First-principles data

The (101) surface plane of barium chloride (BaCl$_{2}$) (space group P4$_{2}$/mnm) was studied in r2SCAN+rVV10 (remark: perhaps lowered by a distortion), where its specific surface energy equals 0.30 J m⁻². TiSr$_{2}$SiO$_{6}$ (space group P2$_{1}$2$_{1}$2$_{1}$) was studied in r2SCAN+rVV10, where its volumetric mass density equals 4.31 g cm⁻³, its E$_{hull}$ (compound itself excluded from the hull) equals 68 meV atom⁻¹ and its atomisation energy per atom equals 6.42 eV per atom.